We ran DFT-r2SCAN on a H-for-O substitution (site 1 of 6) in TaNbO$_{5}$ in C2, monoclinic (1 in 20) and found that its energy of substitution is 5.07 eV.

When Hg substituting for In in In6GaN7 in R-3 (1 in 12) is calculated with DFT-r2SCAN, the energy of substitution is 3.27 eV.

We ran SevenNet-l3i5 (machine-learned potential) on a S-for-Te substitution (site 2 of 2) in Nb$_{2}$Te in C2/m, monoclinic (1 in 12) and found that its energy of substitution is -0.99 eV.

We ran rVV10 on Ir substituting for Fe in LiLa2FeO6 in R-3 (1 in 4) (remark: not the ground state; doubtful: it includes the strain energy of another functional's geometry) and found that its energy of substitution is 1.89 eV.

When Sn substituting for In in Sr2AuIn6 in P-3m1 (1 in 36) is calculated with DFT-PBEsol (remark: doubtful: the k-mesh, or the interpolation on it, may be too coarse), the energy of substitution is -0.27 eV.

We ran DFT-PBEsol on a Ni-for-Ru substitution in L12 NbRu$_{3}$ (1 in 24) and found that its energy of substitution is -0.29 eV.

When an Al-for-Ga substitution in ScZn$_{2}$Ga$_{2}$ in I4/mmm, tetragonal (1 in 10) is calculated with DFT-PBEsol, the energy of substitution is 0.33 eV.

We ran DFT-PBEsol on a Li-for-Al substitution in B1 AlN (1 in 27) and found that its energy of substitution is 3.91 eV.